Computed values

- NbGa2 (space group No. 65): r²SCAN magnetization M 0.00 μ_B/atom
- RbKO (space group No. 62): r²SCAN ρ_calc 3.66 g/cm^3, ΔE vs. competing phases 7 meV atom⁻¹, cohesive energy per atom 2.58 eV per atom
- Hf4SiN2(131) slab (space group No. 63): r²SCAN surface energy 1.87 J m⁻²
- Li3VO4 (space group I-42m), neutral O vacancy, O-rich: r²SCAN+rVV10 formation enthalpy 5.81 eV
- MgZr4 (space group No. 87): r²SCAN (remark: the magnetic order is undecided) magnetization M 0.07 μ_B/atom
- BaSrLaAlO5 (space group No. 62): HSE06 formation energy -3.07 eV per atom
- BaPt8HgSi8 (space group No. 83): r²SCAN magnetization M 0.00 μ_B/atom
- Ca4TiN4 (space group No. 2), start: r²SCAN: GW (G0W0 from r²SCAN) calculated band gap E_g 2.62 eV
- Ta8Au3C4 (space group No. 164): r²SCAN bulk modulus 235 GPa
- Th2GeC (space group No. 166): r²SCAN magnetization M 0.00 μ_B/atom
- Zn2Ga2O5(021) slab (space group No. 63): r²SCAN surface energy 0.69 J m⁻²
- Ag8NbP7N16 (space group No. 5): HSE06 formation energy -0.13 eV per atom
- Hf3TiWC5 (space group No. 8): r²SCAN magnetization M 0.00 μ_B/atom
- MoPt2 (space group No. 71): r²SCAN bulk modulus 296 GPa
- Y2HfTa2Ge4 (space group No. 14): r²SCAN shear modulus of elasticity 87 GPa, Young modulus 214 GPa
- ZrCu2Ge2 (space group I4/mmm): r²SCAN bulk modulus 134 GPa